- bare Ru(0001) versus amorphous Al2O3 with 7.2 OH per nm², initial uptake of bis(cyclopentadienyl)ruthenium with no inhibitor, precursor at 10 Pa: transition-state theory on rev-vdW-DF2//r2SCAN+rVV10 (no better than guessing on published processes) (remark: this method missed its lab check on sticking probabilities; first steps on ideal surfaces, not a film's selectivity; one patch of a glass that a learned potential made; the slab has a lower form; this approach missed its lab check on selectivity; uptake on Ru(0001) may be too high) log10 of the uptake rate ratio of Ru(0001) to Al<sub>2</sub>O<sub>3</sub> at 150 °C 20.2, log10 of the uptake rate ratio of Ru(0001) to Al<sub>2</sub>O<sub>3</sub> at 250 °C 17.2, log10 of the uptake rate ratio of Ru(0001) to Al<sub>2</sub>O<sub>3</sub> at 350 °C 15.2